First-principles data

At the r²SCAN level, the (10-11) surface of Ag5Al2 (R-3m) (12.5 Å film) shows an average nearest-neighbor distance ⟨dNN⟩ of 2.746 angstrom, a vertical distance between the film's topmost and bottommost nuclei of 12.37 angstrom and a minimum interatomic distance of 2.632 angstrom.
According to r²SCAN, the (010) facet of orthorhombic Cu2GeS2Se (#44) (slab thickness = 5.6 Å) has an average nearest-neighbor distance ⟨dNN⟩ of 2.229 angstrom, a vertical distance between the film's topmost and bottommost nuclei of 3.899 angstrom and a minimum interatomic distance of 2.205 angstrom.